First-principles data

MACE-MPA-0 (machine-learned potential) run on Mg3Sn3Se2Te4 (C2/m) finished: volume per atom = 28.3 Å³ per atom